transition-state theory on optB88-vdW//r2SCAN+rVV10 predicts that tricarbonyl(trimethylenemethane)ruthenium adsorbed on a full inhibitor layer of 1,3-diisopropylimidazol-2-ylidene (bound by IiPr + H* → C9H17N2*; 0.7 per nm²) on a-SiO2 slab with 4.1 surface OH per nm² (10 Pa gas pressure, 1.45 nm² cell) (remark: not checked against measurements; one patch of a glass that a learned potential made; the slab has a lower form; with estimated vibrations) has a log10 θeq of the intact molecule at 250 °C, neglecting reactions of -6.0.

transition-state theory on rev-vdW-DF2//r2SCAN+rVV10 gives dimethylbis(methylcyclopentadienyl)hafnium adsorbed on a full inhibitor layer of acetic acid (bound by AcOH → C2H3O2* + ½ H2; 7.4 per nm²) on bare W(110) slab (10 Pa gas pressure, 1.48 nm² cell) (remark: not checked against measurements; its electronic state is in doubt; with estimated vibrations) a log10 θeq of the intact molecule at 250 °C, neglecting reactions of -11.6.

transition-state theory on r2SCAN+rVV10 predicts that RuO4 adsorbed on a full inhibitor layer of octylphosphonic acid (bound by OctPO3H2 → PC8H18O3* + ½ H2; 5.7 per nm²), less one molecule per cell, on bare Ru(0001) (1.57 nm² cell, gas at 10 Pa) (remark: not checked against measurements; the adsorbed precursor is ionized, so this holds only at about one per cell; the reference layer relaxed to a lower form; with estimated vibrations) has a log10 θeq of the intact molecule at 250 °C, neglecting reactions of 0.0.

transition-state theory on optB88-vdW//r2SCAN+rVV10 predicts that HfCl4 adsorbed on a full inhibitor layer of benzotriazole (bound by benzotriazole + OH* → C6H4N3* + H2O; 4.2 per nm²), less one molecule per cell, on a-HfO2 slab with 6.7 surface OH per nm² (10 Pa gas pressure, 1.19 nm² cell) (remark: not checked against measurements; it binds more strongly between the inhibitors; one patch of a glass that a learned potential made; rates may be too high at low temperature; with estimated vibrations) has a log10 θeq of the intact molecule at 250 °C, neglecting reactions of -3.8.

transition-state theory on optB88-vdW//r2SCAN+rVV10 predicts that dicobalt hexacarbonyl tert-butylacetylene adsorbed on a full inhibitor layer of aniline (bound by aniline → C6H6N* + ½ H2; 5.4 per nm²) on bare Cu(111) slab (10 Pa gas pressure, 1.48 nm² cell) (remark: not checked against measurements; with estimated vibrations) has a log10 θeq of the intact molecule at 250 °C, neglecting reactions of -7.4.

transition-state theory on HSE06-D3(BJ)//r2SCAN+rVV10 gives H2 adsorbed on amorphous Ta2O5 with 4.7 OH per nm², carrying the product of O-H* + Ru(acac)2(CO)2 → O-Ru(acac)(CO)2* + Hacac (10 Pa gas pressure, 1.27 nm² cell) (remark: not checked against measurements; one patch of a glass that a learned potential made; the precursor's own reaction is doubtful; the reference surface relaxed to a lower form; the slab has a lower form) a log10 θeq of the intact molecule at 250 °C, neglecting reactions of -7.0.

transition-state theory on r2SCAN+rVV10 predicts that Mo(CO)6 adsorbed on a full inhibitor layer of butanoic acid (bound by nPrCOOH → C4H7O2* + ½ H2; 5.6 per nm²), less one molecule per cell, on clean (100) surface of TiN (10 Pa gas pressure, 1.78 nm² cell) (remark: not checked against measurements; with estimated vibrations) has a log10 θeq of the intact molecule at 250 °C, neglecting reactions of -9.6.

transition-state theory on rev-vdW-DF2//r2SCAN+rVV10 predicts that MoCl5 adsorbed on a full inhibitor layer of pyridine (bound by pyridine → C5H4N* + H*; 2.0 per nm²), less one molecule per cell, on amorphous MoO3 with 4.1 OH per nm² (a model of molybdenum's native oxide) (1.46 nm² cell, gas at 10 Pa) (remark: not checked against measurements; its electronic state is in doubt; one patch of a glass that a learned potential made; with estimated vibrations) has a log10 θeq of the intact molecule at 400 °C, neglecting reactions of -2.2.

transition-state theory on optB88-vdW//r2SCAN+rVV10 gives bis(ethylcyclopentadienyl)ruthenium adsorbed on a full inhibitor layer of aniline (bound by aniline + OH* → C6H6N* + H2O; 4.3 per nm²) on a-InGaZnO4 slab with 6.9 surface OH per nm² (10 Pa gas pressure, 1.16 nm² cell) (remark: not checked against measurements; one patch of a glass that a learned potential made; the slab has a lower form; with estimated vibrations) a log10 θeq of the intact molecule at 250 °C, neglecting reactions of -5.4.

transition-state theory on rev-vdW-DF2//r2SCAN+rVV10 gives MoCl5 adsorbed on a full inhibitor layer of ethanol (bound by EtOH + OH* → C2H5O* + H2O; 3.4 per nm²), less one molecule per cell, on a-WO3 surface (4.1 OH nm⁻²) representing the native oxide of tungsten (10 Pa gas pressure, 1.46 nm² cell) (remark: not checked against measurements; one patch of a glass that a learned potential made; with estimated vibrations) a log10 θeq of the intact molecule at 400 °C, neglecting reactions of -7.6.

transition-state theory on optB88-vdW//r2SCAN+rVV10 gives MoO2Cl2 adsorbed on a full inhibitor layer of CF3C2H4SH (bound by CF3C2H4SH → C3H4SF3* + ½ H2; 5.9 per nm²) on bare Mo(110) slab (10 Pa gas pressure, 1.54 nm² cell) (remark: not checked against measurements; it binds more strongly between the inhibitors; its electronic state is in doubt; with estimated vibrations) a log10 θeq of the intact molecule at 400 °C, neglecting reactions of -10.4.

transition-state theory on optB88-vdW//r2SCAN+rVV10 predicts that HfCl4 adsorbed on a full inhibitor layer of (dimethylamino)trimethylsilane (bound by SiMe3(NMe2) → SiC5H14N* + ½ H2; 1.9 per nm²), less one molecule per cell, on distorted bare cubic TaN(100) surface (10 Pa gas pressure, 1.54 nm² cell) (remark: not checked against measurements; its electronic state is in doubt; the ideal slab's distortion is peculiar to this cell; with estimated vibrations) has a log10 θeq of the intact molecule at 250 °C, neglecting reactions of 0.0.

transition-state theory on optB88-vdW//r2SCAN+rVV10 predicts that MoO2Cl2 adsorbed on a full inhibitor layer of (dimethylamino)trimethylsilane (bound by SiMe3(NMe2) → SiC5H14N* + ½ H2; 2.0 per nm²), less one molecule per cell, on clean tetragonal W2N(001) with a β-Mo2N-type structure (10 Pa gas pressure, 1.46 nm² cell) (remark: not checked against measurements; a better pose may have been missed; its electronic state is in doubt; the slab has a lower form; with estimated vibrations) has a log10 θeq of the intact molecule at 400 °C, neglecting reactions of 0.0.

transition-state theory on rev-vdW-DF2//r2SCAN+rVV10 predicts that MoCl5 adsorbed on a full inhibitor layer of bis(dimethylamino)dimethylsilane (bound by SiMe2(NMe2)2 + H* → SiC4H12N* + C2H7N; 2.0 per nm²) on (0001) surface of β-Si3N4 with 6.0 OH and 6.0 NH groups per square nanometre (10 Pa gas pressure, 1.50 nm² cell) (remark: not checked against measurements; the slab has a lower form; with estimated vibrations) has a log10 θeq of the intact molecule at 400 °C, neglecting reactions of -9.0.

transition-state theory on r2SCAN+rVV10 predicts that (cyclopentadienyl)tris(dimethylamido)hafnium adsorbed on hydroxylated w-ZnO(0001) with 5.6 bridging OH nm⁻² (10 Pa gas pressure, 1.08 nm² cell) (remark: not checked against measurements; a lower, reacted state exists; includes a rearrangement of the surface; the adsorbed molecule has a nearly broken bond; the polar slab has an unscreened field) has a log10 θeq of the intact molecule at 250 °C, neglecting reactions of 0.0.

transition-state theory on optB88-vdW//r2SCAN+rVV10 gives tricarbonyl(trimethylenemethane)ruthenium adsorbed on a full inhibitor layer of ethanol (bound by EtOH + OH* → C2H5O* + H2O; 5.7 per nm²) on OH-covered wurtzite CoO(0001) (5.7 bridging OH/nm²) as a model for the native oxide on Co (10 Pa gas pressure, 1.40 nm² cell) (remark: not checked against measurements; this method nearly closes the oxide's gap; with estimated vibrations) a log10 θeq of the intact molecule at 250 °C, neglecting reactions of -9.7.

transition-state theory on r2SCAN+rVV10 predicts that (cyclopentadienyl)tris(dimethylamido)hafnium adsorbed on rutile SnO2(110) with 4.7 nm⁻² terminal OH and 4.7 nm⁻² bridging OH (10 Pa gas pressure, 1.29 nm² cell) (remark: not checked against measurements; an electron probably moves on adsorption; sensitive to the slab's thickness) has a log10 θeq of the intact molecule at 250 °C, neglecting reactions of -6.8.

transition-state theory on rev-vdW-DF2//r2SCAN+rVV10 gives MoCl5 adsorbed on a full inhibitor layer of 3-hexyne (bound by hexyne → C6H10*; 0.6 per nm²) on disordered RuO2 on Ru(0001) with an OH density of 3.8 nm⁻² (ruthenium native-oxide model) (10 Pa gas pressure, 1.57 nm² cell) (remark: not checked against measurements; its electronic state is in doubt; one patch of a glass that a learned potential made; with estimated vibrations) a log10 θeq of the intact molecule at 400 °C, neglecting reactions of -3.4.

transition-state theory on optB88-vdW//r2SCAN+rVV10 gives isopropoxodimethylaluminium adsorbed on a full inhibitor layer of (dimethylamino)trimethylsilane (bound by SiMe3(NMe2) + H* → SiC3H9* + C2H7N; 2.7 per nm²) on a-Al2O3 slab with 7.2 surface OH per nm² (10 Pa gas pressure, 1.11 nm² cell) (remark: not checked against measurements; one patch of a glass that a learned potential made; the slab has a lower form; with estimated vibrations) a log10 θeq of the intact molecule at 250 °C, neglecting reactions of -4.6.